Calculated properties

Formula & Space group & Functional & Result \\
\hline
Ce3PuO4Cl4 & P4mm & r2SCAN+U & sizes of spin moments (with spin-orbit coupling, Ce) 0.93 μB; sizes of spin moments (with spin-orbit coupling, Pu) 4.24 μB; net spin moment (with spin-orbit coupling) 7.82 μB per formula unit \\
Ti6PdSb2 & P-62m & r2SCAN & shear modulus 63.7 GPa; Young's modulus 164 GPa; Poisson ratio 0.29; density 6.52 g/cm³; hydrostatic bulk modulus 129 GPa; universal anisotropy index 0.20 \\
Au3Si & Pmmn & r2SCAN & electrons per atom (filled shells, Au 5d) 9.6; band centre from the Fermi level (filled shells, Au 5d) -4.96 eV; electrons per atom (filled shells, Si 3p) 2.9; band centre from the Fermi level (filled shells, Si 3p) -4.68 eV \\
BaCuIrO₆ & C2 & HSE06 & theoretical band gap 1.72 eV \\
Ga₄Nb₃Ti & Pmn2₁ & r2SCAN & mean Bader basin volume (Ti) 11.6 Å³; mean Bader basin volume (Nb) 16.5 Å³; mean Bader basin volume (Ga) 17.1 Å³ \\
BaF₄LiRb & Cmcm & r2SCAN & distance to the next valence band 0.00 eV \\
Ni8Al2Sn & C2/m & r2SCAN & electrons per atom (filled shells, Sn 5p) 3.0; band centre from the Fermi level (filled shells, Sn 5p) -4.51 eV \\
ordered In₀.₂₅Al₀.₇₅N & Cm & r2SCAN & bulk over shear modulus 1.83; longitudinal sound speed 8.51 km/s; transverse sound speed 4.78 km/s; mean sound speed 5.32 km/s; Debye temperature 699 K; minimum lattice thermal conductivity 2.0 W/(m K) \\
Ca3Gd2Sb3O14 & C2/m & r2SCAN & sizes of spin moments (with spin-orbit coupling, Gd) 6.77 μB; net spin moment (with spin-orbit coupling) 12.95 μB per formula unit \\
Ba3Dy2O5Cl2 & I4/mmm & r2SCAN & mean Bader charge (Ba) 1.56 e; mean Bader charge (Dy) 2.10 e; mean Bader charge (O) -1.45 e; mean Bader charge (Cl) -0.82 e \\
AlCaPt₂Ti & I4̄m2 & r2SCAN & shear modulus 32.1 GPa; Young's modulus 88.4 GPa; Poisson ratio 0.37; density 8.71 g/cm³; hydrostatic bulk modulus 116 GPa; universal anisotropy index 0.78 \\
CrO₉V₃ & C2/c & r2SCAN+U & shear modulus 30.5 GPa; Young's modulus 74.4 GPa; Poisson ratio 0.22; density 2.97 g/cm³; hydrostatic bulk modulus 42.4 GPa; universal anisotropy index 0.72 \\
In₂NbTi₃ & Cmmm & r2SCAN & shear modulus 53.8 GPa; Young's modulus 140 GPa; Poisson ratio 0.30; density 7.01 g/cm³; hydrostatic bulk modulus 117 GPa; universal anisotropy index 1.3 \\
BaLaPd2Sn4 & Amm2 & r2SCAN & mean Bader basin volume (Ba) 27.0 Å³; mean Bader basin volume (La) 25.4 Å³; mean Bader basin volume (Pd) 23.5 Å³; mean Bader basin volume (Sn) 28.5 Å³ \\
C6H10N8O8Zn3 & P21/c & r2SCAN+rVV10 & hole mass (along c) 0.88 m_e \\
LaZn₂ & P6/mmm & r2SCAN & wavelength (dip in reflectance) 610 nm; reflectance (dip in reflectance) 59 % \\
CePd₂Sb₂Sr & P3̄m1 & r2SCAN+rVV10 & states at Fermi level with spin-orbit coupling 0.63 per eV per atom \\
Au₆Sc₅Y & Immm & r2SCAN & states at the Fermi level per eV per atom of its element (Y 4d) 0.80; states at the Fermi level per eV per atom of its element (Sc 3d) 0.80; states at the Fermi level per eV per atom of its element (Au 5d) 0.090 \\
SbSc₂Y & Cmcm & r2SCAN & mean spins with what they induce (Sc) 0.84 μB \\
GeRu & Pnma & r2SCAN & reflectance (450 nm) 49 %; reflectance (550 nm) 48 %; reflectance (633 nm) 48 %; reflectance (650 nm) 49 % \\
C₁₆H₁₇NO₃S & P1̄ & r2SCAN+rVV10 & mean Bader charge (C) 0.23 e; mean Bader charge (H) 0.08 e; mean Bader charge (O) -1.19 e; mean Bader charge (N) -1.34 e; mean Bader charge (S) 0.00 e \\
Cl₄F₂Rb₂Te & C2/m & r2SCAN+rVV10 shifted to the HSE06 gap & refractive index at 589 nm (at 50° from a) 1.71; refractive index at 589 nm (at 39° from c) 2.07; refractive index at 589 nm (along b) 2.13 \\
AgCu₂GeS₄ & I4̄2m & r2SCAN & absorption of a small sphere in water (400 to 700 nm) 5.2 μm²/μm³; absorption of a small sphere in water (700 to 1350 nm) 16 μm²/μm³ \\
ZrVO4 & P21/c & r2SCAN+U & volume 11.3 Å³/atom \\